DFT results

compound & space group & theory & result \\
\hline
Y₄PtInGe₄ & C2/m, monoclinic & DFT (r2SCAN) & resistivity times mean free path along worst axis 41.8 ×10⁻¹⁶ Ω m²; spin polarisation of current 6 % \\
Zr₂Ir₃Al₉ & Cmcm, orthorhombic & DFT (r2SCAN) & resistivity times mean free path along worst axis 130 ×10⁻¹⁶ Ω m² \\
Tm₅Si₂Sb₂ & Cmce, orthorhombic & DFT (r2SCAN) & resistivity times mean free path along worst axis 57.0 ×10⁻¹⁶ Ω m² \\
La₃ZnSi₃ & Imm2, orthorhombic & DFT (r2SCAN) & resistivity times mean free path along worst axis 288 ×10⁻¹⁶ Ω m² \\
VIr3Ga2 & P4/mmm & DFT (r2SCAN) & resistivity times mean free path along worst axis 16.8 ×10⁻¹⁶ Ω m² \\
EuZnGeS₄ & Fddd, orthorhombic & DFT (r2SCAN) & resistivity times mean free path along worst axis 280 ×10⁻¹⁶ Ω m²; spin polarisation of current 2 % \\
Ta₂Si & I4/mcm, tetragonal & DFT (r2SCAN) & resistivity times mean free path along worst axis 18.3 ×10⁻¹⁶ Ω m² \\
HfTaCAs & P6₃mc, hexagonal & DFT (r2SCAN) & resistivity times mean free path along worst axis 44.9 ×10⁻¹⁶ Ω m² \\
La₆GeAs₅ & C2/m, monoclinic & r²SCAN+rVV10 & resistivity times mean free path along worst axis 32.2 ×10⁻¹⁶ Ω m² \\
CoNi₂ & Pm, monoclinic & DFT (r2SCAN) & resistivity times mean free path along worst axis 9.07 ×10⁻¹⁶ Ω m²; spin polarisation of current 64 % \\
Ni2Pt3Cu3 & Immm & DFT (r2SCAN) & resistivity times mean free path along worst axis 19.1 ×10⁻¹⁶ Ω m² \\
Sc₄NiPt₂Zn & R3̄m, rhombohedral & DFT (r2SCAN) & resistivity times mean free path along worst axis 11.3 ×10⁻¹⁶ Ω m² \\
HfTa5Nb4 & P4/mmm & DFT (r2SCAN) & resistivity times mean free path along worst axis 13.6 ×10⁻¹⁶ Ω m² \\
SrCa2PdN & P4/mmm & DFT (r2SCAN) & resistivity times mean free path along worst axis 22.3 ×10⁻¹⁶ Ω m² \\
Mn₂FeSi & Pmmm, orthorhombic & DFT (r2SCAN) & resistivity times mean free path along worst axis 71.9 ×10⁻¹⁶ Ω m² \\
Ca₃MgIn & Cmcm, orthorhombic & DFT (r2SCAN) & resistivity times mean free path along worst axis 24.5 ×10⁻¹⁶ Ω m² \\
Ca₂Cu₇Al & P4̄m2, tetragonal & DFT (r2SCAN) & resistivity times mean free path along worst axis 14.3 ×10⁻¹⁶ Ω m² \\
Mg₄RuPtGe₂ & P6̄m2, hexagonal & DFT (r2SCAN) & resistivity times mean free path along worst axis 937 ×10⁻¹⁶ Ω m² \\
Sr2Ir2Si2B & C2/m & DFT (r2SCAN) & resistivity times mean free path along worst axis 61.1 ×10⁻¹⁶ Ω m² \\
Cu₅Au₆Ga & P2/m, monoclinic & DFT (r2SCAN) & resistivity times mean free path along worst axis 9.99 ×10⁻¹⁶ Ω m² \\
Ba₆AgN & R3̄, rhombohedral & DFT (r2SCAN) & resistivity times mean free path along worst axis 57.6 ×10⁻¹⁶ Ω m²; spin polarisation of current 49 % \\
Pd₃Se₂ & R32, rhombohedral & DFT (r2SCAN) & resistivity times mean free path along worst axis 21.9 ×10⁻¹⁶ Ω m² \\
SrCaPd & Pnma, orthorhombic & DFT (r2SCAN) & resistivity times mean free path along worst axis 36.4 ×10⁻¹⁶ Ω m² \\
Mg₂Pd₅Au & Pbam, orthorhombic & DFT (r2SCAN) & resistivity times mean free path along worst axis 11.4 ×10⁻¹⁶ Ω m² \\